Calculated properties

[HSE06 on r²SCAN geometries] amorphous In-Ga oxide (In:Ga = 1:5), Ga atom (neighbours O at 1.84, 1.88, 1.94, 1.95 and 2.30 Å; nearest metal Ga at 2.81 Å; 4.32 Å from the defect) at an O vacancy with one H 3.0 Å away (charge 0; as H on metal; the missing O was bonded to 3 Ga; the metals nearest to the vacant site are Ga at 1.6 Å, Ga at 1.8 Å, Ga at 2.2 Å, Ga at 3.5 Å and Ga at 3.5 Å) (remark: not checked against measurements; a learned potential made the glass; this method's Ga and In couplings were 30 to 70% too small in two measured radicals; the isotropic part lacks core polarization; this form is never the stable one in HSE06): A_iso(⁶⁹Ga) = 62.3 MHz, principal value of A(⁶⁹Ga) with the smallest magnitude = 59.9 MHz, ⁶⁹Ga hyperfine principal value (intermediate in magnitude) = 60.4 MHz, largest-magnitude ⁶⁹Ga A-tensor principal component = 66.6 MHz
[LAK on r²SCAN geometries] Ga-Zn-O in the amorphous phase (Ga:Zn at. ratio 2:1), Ga atom (neighbours O at 1.79, 1.83 and 1.89 Å; H at 1.66 Å; nearest metal Zn at 3.05 Å; 1.66 Å from the defect) at an O vacancy holding one H (charge 0; as H on metal; the missing O was bonded to 3 Ga; nearest metals Ga at 1.7 Å, Ga at 2.0 Å, Ga at 2.0 Å, Zn at 3.5 Å and Ga at 3.5 Å) (remark: not checked against measurements; a learned potential made the glass; the isotropic part lacks core polarization; this form is never the stable one in HSE06): A_iso(⁶⁹Ga) = 517 MHz, principal value of A(⁶⁹Ga) with the smallest magnitude = 480 MHz, ⁶⁹Ga hyperfine principal value (intermediate in magnitude) = 485 MHz, largest-magnitude ⁶⁹Ga A-tensor principal component = 585 MHz